Calculated properties

ordered Mg₀.₇₅Cd₀.₂₅TiN₂ (space group No. 1)
functional: r2SCAN
remark: doubtful: the cell and its end members may not have kept one structure
enthalpy of mixing ΔH_mix from the Pna21 end members CdTiN₂ and MgTiN₂: 35.02 meV/atom